crystal	symmetry	case	theory	ΔH<sub>f</sub> [eV per atom]
Cu2CdSn3S8	R-3m	-	r²SCAN+rVV10	-0.54
C<sub>4</sub>HfNb<sub>3</sub>	Cmmm	-	r2SCAN	-0.76
SSe<sub>3</sub>Ti<sub>3</sub>	Cm	-	r²SCAN+rVV10	-1.43
Al2BiAs	I-42d	-	r²SCAN+rVV10	-0.26
CoNaO<sub>6</sub>SmW	P2<sub>1</sub>	-	r²SCAN+U	-2.53
B<sub>6</sub>Hf<sub>2</sub>Sc	P6/mmm	-	r2SCAN	-1.03
NbRh<sub>5</sub>Ti<sub>6</sub>	Immm	-	r2SCAN	-0.73
HfNTa	P4/nmm	spin polarisation off	r2SCAN	-1.23